Computed values

Compound & Case & Functional & Minimum adsorbate–surface O–Rh distance [Å] & max. C-H bond length (adsorbate) [Å] & d_C–O of the adsorbed species [Å] \\
\hline
CH$_{3}$O on Rh(211) with 2.8 preadsorbed CH$_{2}$CHCH$_{2}$ per nm² & surface cell area 1.07 nm² & rev-vdW-DF2 & 2.09 & 1.11 & 1.43 \\